crystal & system & functional & remark & segregation energy relative to the equivalent site in bulk NiAl (negative if bound), most stable site [eV] \\
\hline
Σ5 (310)[001] symmetric tilt GB in CsCl-type NiAl with Co on Ni sites & 1.29 solute atoms per nm² & r²SCAN & not checked against measurements; the solute's site lies off the boundary plane & -0.02 \\